Formula  Space group  Method  Result  experiment
Ti2Ga3  P4/m  r2SCAN  net magnetization 0.00 μ_B/atom  -
rorisite (CaClF)  P4/nmm  r²SCANh  net magnetization 0.00 μ_B/atom  -
LuTaO4  P2/c  r2SCAN  ρ_calc 8.18 g/cc; energy above the lowest-energy combination of other phases 62 meV/atom; atomization energy per atom 7.40 eV per atom  LuTaO4 (phase not stated): density = 9.75 g/cm³
iron oxybromide  Pca2₁, #29  r²SCAN+U  net magnetization 0.00 μ_B/atom  -